First-principles data

## titanium boride TiB2 in P6/mmm, interstitial Sn (Sn_i) diffusion
r2SCAN results
net Bader charge of the Sn atom in the transition state: 0.38 e
transition-state tin magnetic moment: 0 μ_B
saddle-point relaxation volume: 31.7 Å3
d_min(Sn-B) at the TS: 2.25 Å
d_min(Sn-Ti) at the TS: 2.42 Å

## tantalum carbide TaC in Fm-3m, Sn diffusing by the vacancy mechanism, substitutional on the Ta site, paired with V_Ta
r2SCAN results
net Bader charge of the Sn atom in the transition state: 1.79 e
transition-state tin magnetic moment: 0 μ_B
saddle-point relaxation volume: 10.2 Å3
d_min(Sn-C) at the TS: 2.18 Å

## TaSi2 in P6222, Sn on Ta's site
r2SCAN results
partial charge on tin from Bader analysis: 0.49 e
μ(Sn): 0 μ_B
relaxation volume: 8.6 Å3
nearest Sn–Si separation: 2.70 Å
nearest Sn–Ta separation: 3.23 Å

## titanium tantalum nitride TiTaN2 in I41/amd, Sn replacing N (Sn_N), chemically ordered alloy
r2SCAN results
partial charge on tin from Bader analysis: -0.84 e
μ(Sn): 0 μ_B
relaxation volume: 23.3 Å3
nearest Sn–Ti separation: 2.39 Å
nearest Sn–Ta separation: 2.50 Å
nearest Sn–N separation: 2.87 Å

## gallium arsenide GaAs, O–Sn defect pair (O_As–Sn_Ga), charge 0, atom: Sn with 3 As at 2.67 Å and 1 O at 2.99 Å, part of the defect
r2SCAN results
ground-state Bader charge of Sn: 0.59 e

## diamond-cubic Ge in Fd-3m, Bi on Ge's site next to Sn on Ge's site, at the measured lattice, charge +1, atom: Sn with 3 Ge at 2.57 Å and 1 Bi at 2.81 Å, part of the defect
r2SCAN results
ground-state Bader charge of Sn: 0.30 e

## an extra Sn atom in amorphous Zr2Al2O7, charge 0, mean over cells' lowest sites
r2SCAN results
remark: a learned potential made the glass; charge or spin leaves the guest in some cells
atoms-in-molecules (AIM) charge on Sn: 0.91 e
total spin moment M_tot: 0.0 μ_B

## hafnium nitride HfN in Fm-3m, interstitial Sn (Sn_i) diffusion
r2SCAN results
QTAIM charge of Sn in the ground-state configuration: -0.72 e
local magnetic moment on Sn in the most stable configuration: 0 μ_B
relaxation volume in the lowest-energy state: 33.0 Å3
shortest Sn-N distance in the lowest-energy state: 2.03 Å
shortest Sn-Hf distance in the lowest-energy state: 2.49 Å